Formula; Symmetry; System; Functional; Remark; Result; measured
TiGeSi (0 1 0) surface; Fdd2; 4.3-Å-thick slab; PBEsol; -; density of states within about 0.2 eV of the Fermi level 0.754 states/eV per atom; -
stishovite (SiO2); P42/mnm; (100) surface, 8.4 Å film; RPBE+D3; doubtful: it includes the strain energy of another functional's geometry; surface energy 1.30 J/m2; SiO2 (phase not stated): mean surface energy = 0.287 J/m² (surface free energy in vacuo)
ordered In0.5Ga0.5S; R3m; -; revPBE+D3(BJ); -; hole mass (harmonic mean over directions) 0.318 m_e; -
SnSi2GeO8; C2; -; PW91; -; formation energy -2.05 eV/atom; -
ZrAsBr; P3m1; -; PET-OMAD-S+D3(BJ) (machine-learned potential); -; formation energy -1.04 eV/atom; -
Hf2GaSb3 (hafnium gallium antimonide); P-4m2; point defect Hg_Ga, sublattice concentration 1/4; PBE; doubtful: it includes the strain energy of another functional's geometry; substitution energy 0.94 eV; -
TaVO5 (tantalum vanadium oxide); P2_1/m; -; MS2; doubtful: it includes the strain energy of another functional's geometry; formation energy -2.61 eV/atom; -
L12 PtNi3; -; -; PBE; -; "density of states within about 0.2 eV of the Fermi level 1.561 states/eV per atom; spin polarisation near the Fermi level -66.33 %; largest spin moment on one atom 0.734 μB"; -
CoC2N2S2; C2/m; 2D sheet, 2 ML; rev-vdW-DF2; -; net magnetic moment 0.14 μB/atom; -
HfSeS; P-3m1; -; PBE+rVV10L; -; "calculated widest gap near the Fermi level 0.284 eV; calculated gap between filled and empty levels 0.284 eV"; -
Ti2VN3 (titanium vanadium nitride); I4/mmm; (0 0 1) facet, 12.5-Å-thick slab; PBEsol; -; work function 3.18 eV; -
HfNI; -; 2D sheet, -2% in-plane biaxial strain; PBEsol; -; "lattice constant a 3.598 Å; height between the outermost atoms 6.952 Å"; -
ordered Mg0.75Zn0.25O; Pm-3m; -; r2SCAN; -; bulk modulus 173 GPa; -
TaNbSb2O10; P1; -; mBJ; -; hole mass (harmonic mean over directions) 4.445 m_e; -
2H-AlP (10-10) surface; -; 10.0-Å-thick slab; PBEsol; -; ionization energy 5.71 eV; -
InSbSe3; R3m; -; r2SCAN+D4; -; hole mass (harmonic mean over directions) 0.545 m_e; -
Na2TeO3 (1 0 0) surface; Pma2; 21.2-Å-thick slab; r2SCAN; -; "mean distance to the nearest neighbour 2.027 Å; distance between the film's outermost nuclei 18.75 Å"; -
Cd3SeTe2; P3m1; -; MACE-MPA-0 (machine-learned potential); -; volume 34.6 Å³/atom; -
Ag4Al3GaSe4Te4; C2; -; PBE; -; mean electron effective mass 0.10 m_e; -
LiCu2Sn intermetallic; P6_3/mmc; (10-10) facet, 7.3-Å-thick slab; LDA; -; surface energy 1.72 J/m2; -
rock-salt BaO (0 0 1) surface; Fm-3m; 16.8-Å-thick slab; PBE; -; ionization energy 3.09 eV; BaO (Fm-3m): ionisation energy = 5 eV (photoemission threshold)
CdHgZnTe3 (cadmium mercury zinc telluride); -; slab model of the (010) surface, ~9 Å slab cut parallel to {100} of the tetragonal parent structure, with Se occupying the outermost Te sites; HSE06@PBE; -; electron affinity 4.39 eV; -
AlB2-type ZrB2 (11-20) surface; -; 9.4-Å-thick slab; PBE; -; calculated band gap 0.00 eV; -
CrOCl; Pmmn; -; LDA+U; -; largest spin moment on one atom 3.016 μB; -
Ta2CSe (11-20) surface; P-6m2; 4.8-Å-thick slab; PBE; -; density of states within about 0.2 eV of the Fermi level 0.620 states/eV per atom; -
InGaAlN3 (indium gallium aluminum nitride); P3m1; (11-20) facet, 4.9-Å-thick slab; HSE06@PBE; -; ionization energy 5.98 eV; -
GeSb2Te4; R3m; 2D sheet, 1 ML; r2SCAN+rVV10; doubtful; ionization energy 5.25 eV; -
Sc2YGaN4 (scandium yttrium gallium nitride); Pmmm; -; AM05; -; "calculated widest gap near the Fermi level 0.452 eV; calculated gap between filled and empty levels 0.452 eV"; -
Y2Al5InN8 (yttrium aluminum indium nitride); R-3m; -; PBE; -; hole mass (harmonic mean over directions) 0.679 m_e; -
TiAs (titanium arsenide); P6_3/mmc; -; SevenNet-0 (machine-learned potential); -; volume 17.5 Å³/atom; -
TaNbS2Se2; C2/m; sheet, 1 layer; LDA; -; work function 5.25 eV; -
ZnO; P63mc; Cu substituting for Zn (site 1 of 2), 25% Cu; r2SCAN; -; "net spin moment of the cell 1 μB; largest spin moment on one atom 0.619 μB"; -